According to PBE, orthorhombic FeAlMoO₆ (Immm, No. 71) has a computed least direct gap of 1.06 eV.